With r2SCAN meta-GGA, we obtain for BaGa₄Sb₂O₁₂ (No. 87) a Ba c-axis RMS displacement at 298 K of 0.109 Å, a root-mean-square displacement of barium perpendicular to the c axis at 298 K of 0.104 Å, a Ga c-axis RMS displacement at 298 K of 0.056 Å, a root-mean-square displacement of gallium perpendicular to the c axis at 298 K of 0.067 Å, a Sb c-axis RMS displacement at 298 K of 0.049 Å and a root-mean-square displacement of antimony perpendicular to the c axis at 298 K of 0.060 Å. With r2SCAN meta-GGA, we obtain for kononovite (NaMg(SO₄)F) (remark: without LO-TO splitting) a maximum zone-center phonon frequency (no LO-TO splitting) of 1167 cm⁻¹. With r2SCAN+U, we obtain for Li₂UBr₆ (No. 12) a maximum phonon frequency of 305 cm⁻¹, a highest Γ-point LO phonon wavenumber of 302 cm⁻¹, an average phonon wavenumber of 116 cm⁻¹, a θ_D (from mean phonon frequency) of 222 K, a largest phonon band gap of 20 cm⁻¹ and a zero-point energy correction of 21.6 meV per atom. Calculations on MgWO₄ (No. 13) (temperature: 300 K) with r2SCAN meta-GGA yield a lattice thermal conductivity along the a axis of 7.6 W/m-K, a b-direction phonon thermal conductivity k_ph of 6.1 W/m-K and a κ_L,c of 6.5 W/m-K.